Computed values

a free-standing (111) film of 6 cation layers cut from polar orthorhombic (Pca21) HfO2, polar axis c, with 1 × (OH⁻ added on the positive face and H⁺ added on the negative face), doped with 2 Y for Hf and 1 O vacancy per 45 Å² cell, dopants in the outermost cation layer at the polarization's positive face / r2SCAN+rVV10 (remark: not checked against measurements; includes a lasting rearrangement of the host) / avg. effective CN of Y 6.0 / average bond length around yttrium 2.296 Å / mean net atomic charge of Y from Bader analysis 2.25 e / shortest interatomic distance d(Y–Y) 3.48 Å / d_min(Y–V_O) 3.42 Å / change in bond vectors far from the dopant atoms (mean) 0.00 Å